First-principles data

At the DFT (r2SCAN) level, LaNi6Ge4 (space group No. 187) shows a volume of 14 Å³ per atom.
According to DFT (r2SCAN), Ag2GaO4 (space group No. 141) has a shear modulus of 26 GPa and a Young's modulus of 70 GPa.